{"compound": "MoTa2Si2", "space_group": "#127", "method": "r²SCAN+SOC", "DOS within ~0.2 eV of E_F [states/eV per atom]": 0.524}
{"compound": "BaAuIn2Si", "space_group": "Fmm2", "method": "DFT (PBEsol)", "cell volume per atom [A^3/atom]": 24.5}